DFT results

compound & space group & theory & bulk modulus [GPa] \\
\hline
GePb2 & P3m1 & GGA-PBEsol & 36 \\
RbHgBiBr3Cl3 & P1 & GGA-PBEsol & 9 \\
Cs2Au6Se3S & Cm & r²SCAN & 12 \\
Ca2SnTe3 & P-3m1 & GGA-PBEsol & 42 \\
Y3Zn2Al & P4/mmm & HSE & 63 \\
SnPbGe3Si3 & Pm & LDA & 68 \\
Pd5InGe & P4/mmm & MACE-MPA-0 (machine-learned potential) & 137 \\
BaCu2Sn & R-3m & GGA-PBEsol & 53 \\
ScBiS3 & R3c & GGA-PBEsol & 67 \\
LuCoIrGe2 & I-4m2 & GGA-PBEsol & 160 \\
MgCu2Ga2S5 & Cm & PET-OMat-S (machine-learned potential) & 70 \\
ZnC2N2S2 & C2/m & rVV10 & 24 \\
GaB3P4 & Cm & LDA & 143 \\
Ba3In2As4 & C2/m & GGA-PBEsol & 39 \\
LaCaNiCu & Amm2 & PET-OMat-S (machine-learned potential) & 46 \\
ScSO & Cmce & PET-MAD-S 1.6+D3(BJ) (machine-learned potential) & 122 \\